Within DD-PBE0, low-density amorphous InGaZnO<sub>4</sub> (5.53 g/cm³) containing one interstitial O<sub>2</sub> molecule (referenced to O<sub>2</sub> gas with the Fermi level at the bottom of the conduction band, in the configuration beside a void that for defect charge 0 is triplet O<sub>2</sub>, one oxygen atom bonded to no metal and the other to zinc at 2.28 Å) (remark: a learned potential made the glass; not checked against measurements, and a related check on crystals missed; without dispersion; one site in one model) is found to have a formation energy (charge 0) of 0.58 eV, a formation energy (charge -1) of -0.70 eV and a formation energy (charge -2) of -1.28 eV.

Within r²SCAN+rVV10, the reaction aniline → C6H7N* (in which its C bonds to the surface's O) on (0001)-oriented Ru with a (2×2) superstructure of hcp-bound O (one O per four surface Ru atoms) (simulation cell cross-section 1.01 nm²) is found to have a Bader charge of the reacting O atom at the transition state of -0.91 e and a Bader charge of the reacting N atom at the transition state of -1.07 e.

Within ωB97X-D3(BJ), gaseous HfCl2Br2⁻ (doublet, anion of: dibromodichlorohafnium) is found to have a zero-point energy of 0.091 eV, a lowest harmonic wavenumber of 43 cm-1 and a highest harmonic wavenumber of 326 cm-1.

Within HSE06 on r²SCAN geometries, an O atom (bonded to 2 Ga and 1 Zn at 1.79 to 2.05 Å) in amorphous GaZnO_x (Ga/Zn = 5/1) (defect-free, melt-quenched sample 2) (remark: such values missed their lab check; a learned potential made the glass) is found to have a quadrupole coupling C_Q of ¹⁷O of 5.45 MHz.

Within r²SCAN+rVV10 with HSE06 band edges, substitutional Sn on the Se site in arsenic(III) selenide [C2/m, No. 12] (4i Wyckoff site, 3 As neighbours, mean distance 2.64 Å) (remark: this method missed its lab check) is found to have a transition level above valence band (0/-2) of 0.59 eV and a transition level below conduction band (0/-2) of 0.47 eV.

RhGe<sub>4</sub> [P3<sub>1</sub>21, No. 152] (crystal structure from r2SCAN) was studied in LAK, where its product ρλ of resistivity and mean free path (constant mean free path, along a) equals 54.4 ×10⁻¹⁶ Ω m², its product ρλ of resistivity and mean free path (constant mean free path, along c) equals 21.7 ×10⁻¹⁶ Ω m² and its product ρλ of resistivity and mean free path (constant mean free path, from the conductivity's mean over directions) equals 36.2 ×10⁻¹⁶ Ω m².

Within DD-PBE0 on HSE06 geometries, a monovacancy neighboring interstitial H in carbon [Fd-3m, No. 227] (charge -1, spin 1, about C3v symmetry, nucleus: H with 1 C at 1.07 Å, part of the defect, 1.95 Å from the atom with the most spin) is found to have an isotropic ¹H hyperfine coupling a of 0.48 MHz, an axial ¹H hyperfine coupling b (A∥ = a + 2b) of -0.55 MHz and a net spin on the atom (in its Voronoi cell) of 0.093 electrons.

polar orthorhombic (Pca21) Hf0.5Zr0.5O2 with Al on 6.25% of the cation sites and compensating vacancies on 1.56% of the O sites (clamped to the polar phase's (111) plane at +3% biaxial strain, in its own lowest orientation, one quasi-random Hf15Zr15Al2O63 cell) was studied in r²SCAN+rVV10 (remark: not checked against measurements; the best-oriented polar phase is strongly distorted), where its energy relative to the monoclinic film equals 33.0 meV per formula unit.